Calculations on a 2D slab of Nb2ReS6 with PBEsol yield a ΔE_f of -1.01 eV per atom. Calculations on ordered Ga0.6Al0.4As0.8Sb0.2 (space group R3m) with PET-OMat-S (machine-learned potential) yield an elastic stiffness constant C44 of 32.48 GPa, a ν_VRH of 0.244, a hardness (Vickers, empirical estimate) of 5.504 GPa, a longitudinal acoustic velocity (polycrystalline average) of 4.856 km/s, a shear sound speed (polycrystalline) of 2.825 km/s and a Debye temperature from elastic wave velocities of 319.6 K. Calculations on GeSi2 (space group C2/c) (-3.6% biaxial (001) strain at constant perpendicular cell length) with PBE (remark: doubtful: the gap is so narrow that the bands may be inverted) yield an electron band mass of 0.25 m_e. With PBE, we obtain for RuIr3O8 (space group R-3) (+3% biaxial strain parallel to (11-20)) a lattice parameter c of 8.770 Å, a theoretical density of 10.84 g/cc, an average nearest-neighbor distance of 2.014 Å, a minimum first-shell distance around O of 1.986 Å, a distance from O to its farthest first-shell neighbor of 2.074 Å and a strain along the (11-20) plane normal of -2.178 %.